Calculated properties

With PET-OMat-S (machine-learned potential), we obtain for MgVO3 (Cmcm) (+1.6% biaxial strain in the (100) plane) a ΔE vs. the undeformed cell of 5.589 meV/atom and a mean biaxial stress (tension positive) of 3.773 GPa.

With HSE06+D3, we obtain for trigonal Ir4S3OCl4 (P3m1) a density of 7.523 g/cm³, a mean nearest-neighbour distance of 2.266 angstrom, a unit-cell parameter a of 6.805 angstrom, a cell length c of 5.630 angstrom, a mean bond length at the S site for 3-fold coordination of 2.306 angstrom and a mean bond length at the O site for 3-fold coordination of 2.083 angstrom.

With r²SCAN, we obtain for ZrTi2PdO (I4/mcm) a unit-cell parameter a of 5.626 angstrom, a cell length c of 9.267 angstrom, a density of 7.006 g/cm³ and a mean nearest-neighbour distance of 2.246 angstrom.

Calculations on orthorhombic NbMo5PtCu (Pmm2) with r²SCAN yield a density of 11.25 g/cm³, a mean nearest-neighbour distance of 2.524 angstrom, a unit-cell parameter a of 4.968 angstrom, a b-axis length of 4.969 angstrom, a cell length c of 4.972 angstrom and an average of the 12 shortest interatomic distances from the Cu site of 2.769 angstrom.

Calculations on rhombohedral CsYS2 (R-3m) with GGA-PBEsol yield an E_f of -1.90 eV per atom.

With HISS, we obtain for triclinic RbLi2BiBr3Cl3 (P1) (+1% biaxial strain in the (100) plane) a theoretical VBM–CBM gap of 4.81 eV.

With r²SCAN, we obtain for monoclinic Sr4HfPbO8 (P2/m) (+2.25% shear strain between [001] and [010]) a theoretical VBM–CBM gap of 2.35 eV.

Calculations on trigonal Hf2ZrSe2Te4 (P3m1) (+1.6% uniaxial strain along [11-20], other dimensions held) with r2SCAN+D3(BJ) yield an electronic DOS in a window of about ±0.2 eV centered on the Fermi energy of 0.137 states/eV per atom, a ΔE vs. the undeformed cell of 2.147 meV/atom and a uniaxial stress σ (positive in tension) of 1.482 GPa.

Calculations on orthorhombic InGa4As2Sb3 (Imm2) (+1% biaxial strain in the (001) plane) with MACE-MPA-0+D3(BJ) (machine-learned potential) yield a lowest zone-center optical phonon frequency (negative if imaginary) of 42.89 cm⁻¹.

With r2SCAN+rVV10, we obtain for cubic CoGaGe (F-43m) a theoretical VBM–CBM gap of 0.00 eV.

With rMS-RPBEl, we obtain for Mg4PdGa (I422) an E_f of -0.37 eV per atom.

Calculations on Cu2NiSnS4 (I-4) with r²SCAN yield an atomic volume of 19.1 Å^3/atom.

Calculations on rhombohedral ordered Mg0.5Cd0.5O (R3m) with rVV10 yield an atomic volume of 14.5 Å^3/atom.

With SevenNet-0 (machine-learned potential), we obtain for rhombohedral Ba2Ir2Zn (R-3m) (remark: doubtful: it relaxed to a cell whose proportions differ from the given one's by over 8%; without LO-TO splitting) a highest Γ-point phonon frequency of 224 cm⁻¹.

Calculations on ferroelectric orthorhombic HfO2 (-3% uniaxial strain along [010]) with r²SCAN yield a unit-cell parameter a of 5.274 angstrom, a b-axis length of 4.858 angstrom, a cell length c of 5.074 angstrom, a density of 10.76 g/cm³, a mean nearest-neighbour distance of 2.036 angstrom and a shortest Hf nearest-neighbour distance of 2.004 angstrom. Experimentally, unstrained HfO2 (phase not stated) has a density of 10.108 g/cm³ (X-ray diffraction).

Calculations on trigonal TaVCN (P-3m1) with r²SCAN yield an E_f of -0.69 eV per atom.

Calculations on hexagonal close-packed Ru (+1.5% uniaxial strain along [0001]) with HSE06 (remark: doubtful) yield a ΔE vs. the undeformed cell of 6.279 meV/atom.

With HSE06, we obtain for rhombohedral In2Al2P3Sb (R3m) an electron effective mass m* of 0.13 m_0.

Calculations on trigonal In3GaB2As6 (P3m1) with MACE-MPA-0 (machine-learned potential) yield an E_f of 0.10 eV per atom.

With r²SCAN, we obtain for tetragonal BeMgCd2Te4 (P-42m) (+1.6% biaxial strain in the (001) plane, other dimensions held) a ΔE vs. the undeformed cell of 4.667 meV/atom and a mean biaxial stress (tension positive) of 1.435 GPa.

Calculations on W2InGaO8 (Imm2) (at 3 GPa) with r²SCAN yield an atomic volume of 11.2 Å^3/atom.

With GGA-PBEsol, we obtain for orthorhombic CaZn5O6 (C222) (remark: doubtful) a one-third of the trace of the high-frequency dielectric tensor of 4.697, an average lattice thermal conductivity at 300 K of 17.40 W m-1 K-1, a lattice thermal conductivity (κ_xx + κ_yy + κ_zz)/3 at 300 K with one isotope per element of 18.34 W m-1 K-1 and a long-wavelength index of refraction (isotropic average) of 2.167.

With LDA+SOC, we obtain for trigonal BaSi2 (P-3m1) (-2.4% uniaxial strain along [11-20], other dimensions held) a theoretical VBM–CBM gap of 0.00 eV. Experimentally, unstrained BaSi2 (orthorhombic) has a band gap of 1.3 eV (polycrystal, resistivity vs temperature).

With N12, we obtain for rhombohedral LiScSn2O6 (R3) (+2.4% uniaxial strain along [0001], other dimensions held) a ΔE vs. the undeformed cell of 4.046 meV/atom and a uniaxial stress σ (positive in tension) of 5.300 GPa.

With HSE03, we obtain for orthorhombic ScNi4In (Cmmm) a lowest zone-center optical phonon frequency (negative if imaginary) of 10.69 cm⁻¹.

Calculations on cubic MgLu3O (Pm-3m) with rev-vdW-DF2 yield an electronic DOS in a window of about ±0.2 eV centered on the Fermi energy of 0.531 states/eV per atom.

With r2SCAN+SOC, we obtain for orthorhombic HfTaB4 (Pmmm) an atomic volume of 9.5 Å^3/atom.

Calculations on rhombohedral CsZn4P3 (R-3m) with HSE06 yield a theoretical VBM–CBM gap of 0.96 eV.

Calculations on tetragonal PbCd3S4 (I-42m) with LDA yield an E_f of -0.58 eV per atom.

Calculations on BaYTe2 (P4/mmm) with GGA-PBEsol yield a θ_D from elastic constants of 206.0 K.

Calculations on trigonal Mo6Sn2O (P-3m1) with GGA-PBEsol yield a single-crystal elastic constant C33 of 329.6 GPa, a single-crystal elastic constant C44 of 64.64 GPa, a Voigt-Reuss-Hill Poisson ratio ν_VRH of 0.387, a v_L (polycrystal) of 5.504 km s⁻¹, a transverse sound velocity v_t of the polycrystalline aggregate of 2.359 km s⁻¹ and a θ_D from elastic constants of 320.5 K.

With HSE06, we obtain for cubic Mo2WAl (Fm-3m) an atomic volume of 15.2 Å^3/atom.